Calculated properties

- InGa3Al4N2As6 [Cm]: r2SCAN energy of formation -0.35 eV/atom
- monoclinic C18H16Se2 [P2_1/c, No. 14]: LDA (remark: doubtful: it includes the strain energy of another functional's geometry) energy of formation -0.04 eV/atom
- cubic NaLuRhSb [P-43m, No. 215]: PBEsol energy of formation -0.43 eV/atom
- tetragonal TiCdMg2 [P4/mmm, No. 123]: PBEsol energy of formation 0.04 eV/atom
- Cd2Mg2SeTe3 [P3m1]: r2SCAN energy of formation -0.87 eV/atom
- Mo2Pt2Se5Te3 [P3m1]: LDA (remark: doubtful: it includes the strain energy of another functional's geometry) energy of formation -0.21 eV/atom
- hexagonal Mo4NiGaC2 [P-6m2, No. 187]: r2SCAN energy of formation -0.01 eV/atom
- monoclinic ordered Ga0.4Al0.6Sb [Cm, No. 8]: HSE06 energy of formation -0.27 eV/atom
- BaPbO2 [P4/mmm]: RPA@r²SCAN energy of formation -1.93 eV/atom
- monoclinic K2Li2RhO4 [C2/m, No. 12]: RPA@r²SCAN (remark: doubtful: it includes the strain energy of another functional's geometry) energy of formation -1.52 eV/atom
- trigonal NbRe2S2Se4 [P3m1, No. 156]: BEEF-vdW energy of formation -0.41 eV/atom
- trigonal Ca4TaNbO9 [P3c1, No. 158]: r2SCAN energy of formation -3.31 eV/atom